First-principles data

Pb3Si2 (R-3m, rhombohedral), constrained to the Sn3Si2 lattice
functional: DFT (r2SCAN)
density of states within about 0.2 eV of the Fermi level: 0.115 states/eV per atom

Pd5Ge (R32, rhombohedral)
functional: r²SCAN+SOC
density of states within about 0.2 eV of the Fermi level: 0.679 states/eV per atom

BaAgGe3 (I4mm, tetragonal)
functional: vdW-DF-C09
density of states within about 0.2 eV of the Fermi level: 0.227 states/eV per atom

TaZrS3Te (P3m1, trigonal), constrained to the TaMoS3Te lattice
functional: HSE06+D3(BJ)
density of states within about 0.2 eV of the Fermi level: 0.795 states/eV per atom

Y2LaInO (P4/mmm, tetragonal), constrained to the Y2ScInO lattice
functional: DFT (LDA)
density of states within about 0.2 eV of the Fermi level: 0.437 states/eV per atom

ZrMoC2 (R3m, rhombohedral)
functional: rev-vdW-DF2
density of states within about 0.2 eV of the Fermi level: 0.703 states/eV per atom

HfSeTe (P3m1, trigonal), at 1.5 GPa
functional: optB88-vdW
density of states within about 0.2 eV of the Fermi level: 0.165 states/eV per atom
mean Fermi velocity: 3.261 10⁵ m/s

RuCu2Al (F-43m, cubic)
functional: r²SCAN+rVV10
density of states within about 0.2 eV of the Fermi level: 0.358 states/eV per atom
mean Fermi velocity: 5.156 10⁵ m/s